We ran r2SCAN+rVV10 on tetragonal Ir3Si(110) covered by orthorhombic ZrPtGe(100) and found that its work of separation is 5.70 J/m², its shortest distance across is 2.44 Å and its contact potential is -1.68 eV.
We ran r2SCAN+rVV10 on Fm-3m Cs2GeF6(111) on P-3m1 Pd3P2S8(0001) and found that its work of separation is 0.0825 J/m², its shortest distance across is 3.05 Å and its interface dipole is -0.182 eV.
We ran r2SCAN+rVV10 on Pbcn CaB2O4(101) on Ibam SiSe2(010) and found that its work of separation is 0.306 J/m², its shortest distance across is 1.68 Å and its interface dipole is -0.121 eV.
When P63/mmc Ru(0001) on P6/mmm AlB2(0001) is calculated with r2SCAN+rVV10, the work of separation is 4.58 J/m², the shortest distance across is 2.40 Å and the contact potential is 0.724 eV.
We ran r²SCAN on La4CoSn [C2/m] (remark: the magnetic order is undecided) and found that its magnetic moment is 0.05 μB per atom.
When cubic Mg2Ge(111) covered by cubic TiN(100) is calculated with r2SCAN+rVV10 (remark: this method failed a lab check: work of separation), the work of separation is 0.783 J/m².
We ran r2SCAN+rVV10 on C15 MgCu2(100) covered by MAX-phase Ti2AlN(0001), coincidence cell 2 and found that its work of separation is 3.70 J/m², its shortest distance across is 2.52 Å and its contact potential is 0.666 eV.
When monoclinic Lu2WO6(101) covered by rhombohedral Ti5Al2C3(0001) is calculated with r2SCAN+rVV10, the shortest distance across is 2.03 Å and the interface dipole is 0.484 eV.
We ran r2SCAN+rVV10 on PbO on HgI2 and found that its binding energy is 8.57 meV/Å², its spacing is 3.73 Å and its interface dipole is -0.235 eV.
We ran r2SCAN+rVV10 on Cc Cu2SiS3(010) on Fm-3m LiI(110) and found that its work of separation is 0.362 J/m², its shortest distance across is 2.39 Å and its interface dipole is 1.12 eV.
We ran r2SCAN+rVV10 on I4/mmm Ca4P2O(001) on P-4m2 InGaAs2(100) [zincblende (110)] and found that its work of separation is 0.692 J/m², its shortest distance across is 2.60 Å and its interface dipole is -1.40 eV.
We ran r2SCAN+rVV10 on tetragonal ZrO2(100) covered by cubic ScPtSb(110) and found that its work of separation is 1.50 J/m², its shortest distance across is 1.99 Å and its interface dipole is 0.783 eV.
When a Ni3Zn/amorphous HfSiO4 gate stack is calculated with r²SCAN (remark: a learned potential made the glass; this method failed a lab check: effective work function on HfO₂), the effective work function is 4.35 eV.
When orthorhombic AuSn4(001) covered by hexagonal Pm(0001) is calculated with r2SCAN+rVV10, the work of separation is 2.25 J/m², the shortest distance across is 2.94 Å and the contact potential is -0.988 eV.
When TaTc on amorphous HfO2 is calculated with r²SCAN (remark: a learned potential made the glass), the work function of the parted electrode is 4.05 eV and the unrelaxed work of separation is 3.02 J/m².
When the 1L arsenene/Pb(111) interface is calculated with r2SCAN+rVV10, the unrelaxed work of separation is 0.389 J/m², the spacing is 3.24 Å, the work function of the contact is 3.94 eV and the change of vacuum level on adding the sheet is 0.283 eV.
When orthorhombic Ca3SiO(110) covered by body-centered tetragonal In(101) is calculated with r2SCAN+rVV10 (remark: this method failed a lab check: work of separation), the work of separation is 1.24 J/m².
We ran r²SCAN on Sc3SnO [Pm-3m] and found that its formation energy is -1.61 eV per atom.
We ran r2SCAN+rVV10 on Cmmm Ta5B6(010) on Fm-3m Cu(111), fit 2 and found that its shortest distance across is 2.02 Å.
We ran a dielectric-dependent hybrid+SOC on a K0.5Ag0.5NbO3/BaTiO3 heterostructure, strained to SrTiO3 (001) (remark: this method failed a lab check: barrier for electrons) and found that its electron barrier from the first layer into the second is 0.503 eV.
When fcc Cu(100) covered by rhombohedral PdCoO2(01-12), coincidence cell 4 is calculated with r2SCAN+rVV10, the work of separation is 2.32 J/m², the shortest distance across is 1.91 Å and the contact potential is 0.430 eV.
We ran r2SCAN+rVV10 with HSE06 band edges on a film of hexagonal V2AlC(0001) on trigonal Ge2Sb2Te5(0001) (remark: this method failed a lab check: a barrier's change between two metals on one substrate) and found that its electron barrier is -0.140 eV and its hole barrier is 0.473 eV.
We ran r2SCAN+rVV10 on orthorhombic PbCl2(001) covered by cubic YZn(111) (remark: this method failed a lab check: work of separation) and found that its work of separation is 1.27 J/m².
We ran r2SCAN+rVV10 on tetragonal HfO2(100) covered by rhombohedral GeTe(11-20), coincidence cell 3 and found that its work of separation is 0.711 J/m², its shortest distance across is 1.89 Å and its interface dipole is 1.34 eV.